First-principles data

La2PTe in R3m, No. 160, neutral Te_P defect, 28-site supercell, all Δμ = 0 relative to the elemental phases by TM (remark: doubtful: it includes the strain energy of another functional's geometry) → E_form 0.1 eV
Cr16Si2Al9 in Imm2, middle pair by DFT (LDA) (remark: doubtful: it includes the strain energy of another functional's geometry) → E(pair) − E(isolated defects) -0.170 eV
Hf2FePtSb2 in I-42d, neutral Fe-on-Sb antisite, 24-atom cell, from the pure elements by SevenNet-l3i5 (machine-learned potential) → E_form 2.1 eV
Al2Ag3Sc in P63/mmc, No. 194 by DFT-r2SCAN → unit cell dimension a 4.485 Å, lattice parameter c 12.11 Å
In2BSb3 in I-4m2, (100) surface, 8.5 Å film by DFT-HSE06 (remark: doubtful: it includes the strain energy of another functional's geometry) → surface energy 0.4 J/m²
WTa8 in I4/mmm, No. 139, neutral N_i defect, supercell size: 27 atoms by DFT-HSE06 → D(E) averaged from about 0.4 eV below to about 0.4 eV above E_F 0.805 states/eV per atom
CuAuBa in P-6m2, No. 187, Cd_Au defect, 1 in every 8 substituted by PET-OMat-S (machine-learned potential) → energy of substitution 0.9 eV
Pt3HfMg2 in P-3m1, No. 164, (10-10) surface plane, 3.9 Å thin film by r2SCAN+D3(BJ)-ATM (remark: doubtful) → work function 3.6 eV
Pd4Ru2Os in C2/m, No. 12 by r2SCAN+SOC (remark: doubtful: it includes the strain energy of another functional's geometry) → mixing energy relative to Os3Pd4 and Ru3Pd4 in the C2/m structure -7.314 meV per atom
Zn2Rh4TiGe in P4/mmm, No. 123, Pb_Ge defect, 1 in every 4 substituted by DFT-PBEsol → energy of substitution 1.9 eV
BaLi2As2 in I4/mmm, No. 139, Mg_Li defect, 1 in every 18 substituted by r2SCAN+D3(BJ)-ATM (remark: doubtful) → total magnetization of the cell 1 μB
ordered Sn0.3125Ge0.25Si0.4375 in Pm, No. 6, neutral V_Ge defect (site 3 of 4), 32-site supercell, all Δμ = 0 relative to the elemental phases by WC (remark: doubtful: it includes the strain energy of another functional's geometry) → E_form 0.3 eV